Calculated properties

With transition-state theory on optB88-vdW//r²SCAN+rVV10 (no better than guessing on published processes), we obtain for the initial uptake of tricarbonyl(trimethylenemethane)ruthenium after the inhibitor 1,2,4-triazole (100 Pa; a layer with a one-molecule gap in each cell wherever it stays) on bare Ru(0001) vs. a-SiO<sub>2</sub> (4.1 OH/nm²) (under 10 Pa of precursor) (remark: r2SCAN+rVV10 missed its lab check on sticking probabilities; first steps on ideal surfaces, not a film's selectivity; one patch of a glass that a learned potential made; the limits are for a further step that takes 1 s or no time; the reference surface relaxed to a lower form; the slab has a lower form; this approach missed its lab check on selectivity; uptake on Ru(0001) is rough) a lower limit of log10 of the uptake-rate ratio Ru(0001)/SiO<sub>2</sub> at 250 °C of 4.7 and an upper bound of log_10(r_Ru(0001)/r_SiO<sub>2</sub>), r = uptake rate, at 250 °C of 6.9.